First-principles data

An O atom (bonded to 1 In and 2 Ga; 3.88 Å from the defect) at an O vacancy holding one H (charge +1; as H on metal; the missing O was bonded to 1 In and 2 Ga; nearest metals Ga at 1.8 Å, In at 2.2 Å, Ga at 2.9 Å, Ga at 3.4 Å and Ga at 3.6 Å) in amorphous In-Ga-Zn-O (In:Ga:Zn = 2:3:1) was studied in r²SCAN (remark: not checked against measurements; a learned potential made the glass; includes a lasting rearrangement of the glass; without the cell's charged background, about 0.2 eV higher per unit of positive charge; with the core hole its sign may differ), where its ΔE_B(O 1s, initial state) with respect to the pristine-film O average equals -0.07 eV and its change in the atom's initial-state O 1s binding energy on introducing the defect equals -0.10 eV.